compound; symmetry; system; method; remark; result
gas-phase oxygen transfer Ru(PhEt) + N2O → RuO(PhEt) + N2; -; PhEt: ethylbenzene; PW6B95-D3(BJ)//ωB97X-D3(BJ) (ωB97X-V for some structures); the same calculation in ωB97M-V missed its lab check on transition metals' reaction enthalpies; reaction enthalpy at 298 K -321.8 kJ/mol
a-HfO2 with a surface OH coverage of 6.7 per nm²; -; "reaction C6H13S* + H2O → HexSH + OH* at a full inhibitor layer of hexanethiol (bound by HexSH + OH* → C6H13S* + H2O; 4.2 per nm²), A = 1.19 nm², P = 10 Pa"; transition-state theory on ωB97M-V//r2SCAN+rVV10; "r2SCAN+rVV10 missed its lab check on layers' densities and losses; one patch of a glass that a learned potential made"; "Arrhenius activation energy of the reaction from the adsorbed state (250 °C) 1.08 eV; log10 of the rate constant of the reaction from the adsorbed state in s⁻¹ (250 °C) 2.7; log10 of the reverse rate constant in s⁻¹ (250 °C) 12.2; log10 of the reaction probability per collision (250 °C) -7.0"
GaAs; F-43m; As vacancy at the extrinsic stacking fault on (111), charge +1; r2SCAN (VASP); "not checked against measurements; uncertain by about 0.005 eV from the potential step across the fault"; "segregation energy (on the site nearest the fault plane, negative if bound, from the side of the polar fault on which the guest's energy is lower) -0.032 eV; segregation energy (on the lowest site near the fault, negative if bound, from the side of the polar fault on which the guest's energy is lower) -0.043 eV"
RuAl; Pm-3m; Ti on Al's site at the top of the slip by [001] on (110); DFT (r2SCAN); this method probably overstates the magnetism; "magnetic moment of Ti (on the site nearest the fault plane) 0.06 μB; magnetic moment of Ti (far from the fault) 0.00 μB"
the gas-phase dissociative electron attachment e⁻ + CClBr → CBr⁻ + Cl; -; -; CCSD(T)//ωB97X-D3(BJ); not checked against measurements; thermochemical threshold energy at 0 K 1.88 eV
model native oxide of Cu: Cu2O(100), bridging OH coverage 5.6 per nm²; -; reaction Ru(chd)(CO)3 → Ru(chd)(CO)2* + CO (Ru(chd)(CO)3 = tricarbonyl(1,3-cyclohexadiene)ruthenium), A = 1.43 nm², P = 10 Pa; transition-state theory on rev-vdW-DF2//r2SCAN+rVV10; not checked against measurements; "Arrhenius activation energy of desorption of the gaseous product (250 °C) 0.52 eV; log10 of the rate constant of desorption of the gaseous product in s⁻¹ (250 °C) 11.3"
clean (0001) surface of ruthenium; -; "reaction Hf(NEtMe)4 → Hf(NEtMe)3* + NEtMe* (Hf(NEtMe)4 = tetrakis(ethylmethylamido)hafnium) at a full inhibitor layer of pyridine (bound by pyridine → pyridine*; 2.5 per nm²), A = 1.57 nm², P = 10 Pa"; transition-state theory on optB88-vdW//r2SCAN+rVV10; "not checked against measurements; an unconfirmed saddle; the inhibitors move aside, over an unknown barrier; the product can fall back, so it assumes a further step that takes 1 s; with estimated vibrations"; "log10 of the net rate per site in s⁻¹, ignoring competing reactions (150 °C) -6.7; log10 of the net rate per site in s⁻¹, ignoring competing reactions (250 °C) -8.7; log10 of the net rate per site in s⁻¹, ignoring competing reactions (350 °C) -10.6"
a-SiO2 with a surface OH coverage of 4.1 per nm²; -; "reaction O-H* + HfCp(NMe2)3 → O-Hf(C5H5)(NMe2)2* + HNMe2 (HfCp(NMe2)3 = (cyclopentadienyl)tris(dimethylamido)hafnium) at a full inhibitor layer of (dimethylamino)trimethylsilane (bound by SiMe3(NMe2) + H* → SiC3H9* + C2H7N; 2.8 per nm²), A = 1.45 nm², P = 10 Pa"; transition-state theory on HSE06-D3(BJ)//r2SCAN+rVV10; "not checked against measurements; a spectator ligand has slipped on or left its metal; from a constrained structure, not a true saddle; one patch of a glass that a learned potential made; the slab has a lower form; with estimated vibrations"; log10 of the reverse rate constant in s⁻¹ (250 °C) 8.6
gaseous AlMe2(CH2tBu); -; name: dimethyl(neopentyl)aluminium; ωB97M-V//ωB97X-D3(BJ); "not checked against measurements; the ion is at best metastable"; "adiabatic electron affinity -0.13 eV; anion vertical detachment energy 0.65 eV"
perovskite BaCeO3; -; stress-free, space group Pnma, pseudocubic axes a ≤ b ≤ c, single domain at 0 K and fixed strain; DFT-LDA; -; "lowest principal static permittivity 24.1; middle principal static permittivity 26.1; highest principal static permittivity 26.2"
low-density amorphous structure of InGaZnO4 at 4.75 grams per cubic centimetre; -; "Zn atom (bonded to 4 O; 3.81 Å from the defect) at interstitial H (charge +1; as a hydroxyl; nearest metals Zn at 2.3 Å, Zn at 2.4 Å, In at 2.6 Å, Zn at 2.7 Å and Ga at 2.9 Å)"; DFT (r2SCAN); "not checked against measurements; a learned potential made the glass; without the cell's charged background, about 0.2 eV higher per unit of positive charge; with the core hole its sign may differ"; "initial-state Zn 1s binding-energy shift (relative to its element's mean in the defect-free film) 0.34 eV; initial-state Zn 1s binding-energy shift (relative to the same atom without the defect) 0.07 eV"
amorphous oxide with a metal composition of In:Ga:Zn = 4:2:3; -; "O atom (bonded to 4 In; 3.04 Å from the defect) at an O vacancy holding one H (charge -1; as H on metal; the missing O was bonded to 1 In, 1 Ga and 1 Zn; nearest metals Ga at 1.4 Å, In at 1.8 Å, Zn at 2.2 Å, In at 3.2 Å and Zn at 3.3 Å)"; DFT (r2SCAN); "such values missed their lab check; a learned potential made the glass; it may ionize in a larger cell; metals trap two of the electrons, and in HSE06 such forms are almost never as stable as charge +1"; "quadrupole coupling C_Q of ¹⁷O -2.74 MHz; field-gradient asymmetry η 0.14"
amorphous oxide with a metal composition of In:Ga:Zn = 5:1:3; -; In atom (bonded to 5 O at 2.03 to 2.51 Å), defect-free quenched configuration #3; r2SCAN with semicore states; "such values missed their lab check, which had only other elements; a learned potential made the glass"; quadrupole coupling C_Q of ¹¹⁵In -358 MHz
neutral C atom interacting with a neutral Rb atom in vacuum; -; lowest-energy electronic solution found, interaction potential in units of the bare nucleus–nucleus Coulomb energy; scalar-relativistic r2SCAN; not checked against measurements; "screening function (0.4 Å apart) 0.117; screening function (0.45 Å apart) 0.0953; screening function (0.5 Å apart) 0.0787; screening function (0.6 Å apart) 0.0558; screening function (0.7 Å apart) 0.0407; screening function (0.8 Å apart) 0.0291"
hexagonal Ti2AlC; #194; bound H–vacancy pair, with the vacancy on the Al site,, Al vacancy creation plus H insertion beside 3 Ti, chemical potentials set by H2 gas and pure aluminum; RPBE on rescaled r2SCAN geometries; not checked against measurements; "solution energy (without zero-point energy) 2.00 eV; solution energy (with zero-point energy from r2SCAN) 2.06 eV"
NbNiAs2; Pnma; r2SCAN structure, axes b < a < c; r2SCAN with spin–orbit coupling + Boltzmann transport with a constant mean free path; the same calculation in r2SCAN missed its lab check; "apparent carrier density from the size of the mean Hall coefficient at 295 K 1.75 ×10²² cm⁻³; Hall mobility at 295 K per nm of mean free path 1.40 cm²/(V s)"
borophosphosilicate glass with three B and two P to 14 Si (modelled as Si28B6P4O75); -; reaction P-O + H2 → P-H + H-O of one molecule with one P-O bond, at one 1.56 Å bond picked as typical, with the attacked P bonded to 4 O, and the leaving O to 1 P and 1 Si at an angle of 147° to the bond; r2SCAN on r2SCAN+rVV10 geometries; "barely checked against measurements; the glass is a bond-switching model; probably about 0.2 eV too low, to judge by coupled cluster on molecules; the highest of 2 saddles; the H passes by way of another atom; a higher saddle may lie on the way"; "transition-state energy (relative to the free gas and the empty glass) 2.28 eV; activation barrier (from the molecule's lowest state beside the bond) 2.31 eV"
LiRh2Ge; Fm-3m; -; RPBE; -; lattice constant a 5.956 Å
silicon (100) surface in the 2×1 reconstruction with one chlorine atom bonded to each dimer atom; -; "O atom (in CH2O2; bonded to C, and to Si of the surface) of reacted HCOOH (inserted into a surface Si-Si bond), θ = 0.85 nm⁻²"; PBEsol ΔSCF on r2SCAN+rVV10 geometries; other products may be lower; core-level O 1s binding energy (from the vacuum level of the adsorbate-free surface, calibrated to one measured line) 537.35 eV
the reaction CHCH2CH2C* → CCH2CH2C* + H* on Ir(111); -; -; harmonic transition-state theory on rev-vdW-DF2; "this method missed its lab check on barriers; the saddle has no imaginary mode on a rigid slab"; "log10 of the forward rate constant in s⁻¹ (200 °C) 13.0; log10 of the forward rate constant in s⁻¹ (300 °C) 13.1; log10 of the forward rate constant in s⁻¹ (400 °C) 13.1; log10 of the backward rate constant in s⁻¹ (300 °C, per site at unit coverages) 6.3"
gas-phase dissociation ZrCp2Me2 → ZrCpMe2 + Cp; -; -; B2GP-PLYP-D3(BJ)//ωB97X-D3(BJ); not checked against measurements; bond dissociation energy at 0 K 4.56 eV
(10-14) surface of CoCl2; -; reaction Co* + 2 Cl* + 2 H(Me2amd)(g) → Co vacancy + Co(Me2amd)2(g) + 2 HCl(g) (Me2amd = N,N'-dimethylacetamidinate) at a top Co atom (originally bonded to 5 Cl), surface area of 1.49 nm² per cell; rev-vdW-DF2//r2SCAN+rVV10; "r2SCAN+rVV10 missed its lab check on which materials etch; another spin state is close in energy; its electronic state is in doubt"; overall reaction energy per atom removed 2.20 eV
silicon dangling bond with two O back-bonds and one Si back-bond near the SiO2/Si(001) interface (model no. 2); -; 0.9 Å into the amorphous SiO2 from interface 1, total charge 0, reaction: Si-H + HF → Si-F + H2; HISS + transition-state theory with a kT/h prefactor; "one path at one site in one model; not checked against measurements"; "log10 of the zero-point-corrected reverse rate per second (at 125 °C) -23.4; log10 of the zero-point-corrected reverse rate per second (at 400 °C) -8.3"
α-aluminium oxide; -; Al-site vacancy, minimum-energy configuration at every charge state; DD-r2SCAN; not checked against measurements; "relaxation volume (charge -2, Fermi level at the valence band top) 5.1 Å³; relaxation volume (charge -2, Fermi level at the conduction band bottom) -11.0 Å³"
cubic La6Pd13Zn4; #229; relaxed using the r2SCAN functional; r2SCAN with spin–orbit coupling + Boltzmann transport with a constant mean free path; the same calculation in r2SCAN missed its lab check; ordinary weak-field Hall coefficient at 295 K (negative if electron-like) 3.15 ×10⁻¹⁰ m³/C
surface reaction SiBr(CH3)3_ads → Si(CH3)3_ads + Br_ads on single-crystal W(110); -; -; optB88-vdW//rev-vdW-DF2; not checked against measurements; reaction energy (each species adsorbed separately) -1.45 eV
TiN (100), bare; -; "reaction Ru(tmm)(CO)3 → Ru(tmm)(CO)2* + CO* (Ru(tmm)(CO)3 = tricarbonyl(trimethylenemethane)ruthenium) at a full inhibitor layer of methanethiol (bound by MeSH → CH3S* + ½ H2; 6.2 per nm²), A = 1.78 nm² per cell"; optB88-vdW//r2SCAN+rVV10; not checked against measurements; reaction energy (from the separated reactants to the adsorbed products) 0.88 eV
gas-phase dissociative electron attachment e⁻ + SnMe3(tBu) → SnMe3 + tBu⁻; -; -; r2SCAN-D4//ωB97X-D3(BJ); not checked against measurements; thermochemical threshold energy at 0 K 2.45 eV
the aqueous equilibrium [Fe(H2O)6]³⁺ + C3H3N2⁻ ⇌ [Fe(C3H4N2)(OH)(H2O)4]²⁺ + H2O; -; ligand, in any protonation state: imidazole; PBE0-D3(BJ)/SMD//B3LYP-D4 with no outer waters; "the same calculation in ωB97M-V/SMD missed its lab check; the method's mean absolute error on like measurements is 8.8 log units"; log10 of the binding constant at 25 °C 31.2
cubic copper; #225; random substitution of copper by aluminum, 12.0 for every 100 atomic sites of the perfect crystal; DFT (PBEsol); -; "density 8.44 g/cm³; volume change from the perfect crystal with as many sites (uncertain by 0.5 points or more) 3.3 %"
interstitial H in amorphous In-Ga-Zn oxide (In:Ga:Zn = 5:1:6); -; 162-atom sample no. 4, Fermi level at the conduction band minimum, against ½H2; DFT (r2SCAN); "a learned potential made the glass; not checked against measurements"; "formation energy at the most stable site (charge +1) -1.15 eV; formation energy at the most stable site (charge -1, counting only the hydride at -1) 1.05 eV; formation energy at the most stable site (charge -1, as a hydroxyl beside two trapped electrons) 0.66 eV"
silicon-doped tetragonal-phase Hf0.5Zr0.5O2 (P42/nmc), doping level 6.25% of cation sites; -; εxx = εyy = -2% referred to the polar phase's (111) plane, this phase's own lowest-energy orientation, one SQS realization, Hf15Zr15Si2O64; r2SCAN+rVV10; the tetragonal cell is distorted, and is tetragonal only on average; "mean Born effective charge of Si 3.91 e; mean Born effective charge of Hf 5.22 e; mean Born effective charge of Zr 5.28 e; mean Born effective charge of O -2.58 e"